Simulation summary

Crystal, Symmetry, Theory, Absorption of a small sphere in water (400 to 700 nm) [μm²/μm³], Absorption of a small sphere in water (700 to 1350 nm) [μm²/μm³]
YScRhPt intermetallic, P4mm, r2SCAN, 26, 5.9
NiPd5Al6 intermetallic, Immm, r2SCAN, 30, 2.1